Computed values

* monoclinic indium tantalate: HSE06 static dielectric constant ε<sub>0</sub> 16.9
* defect chalcopyrite cadmium indium telluride: r2SCAN static dielectric constant ε<sub>0</sub> 11.3
* V<sub>2</sub>AgO<sub>6</sub> in P-1: r2SCAN, with HSE06's ε∞ static dielectric constant ε<sub>0</sub> 19.5
* V<sub>2</sub>FeO<sub>6</sub> in C2/m: r2SCAN+U, with HSE06's ε∞ static dielectric constant ε<sub>0</sub> 14.8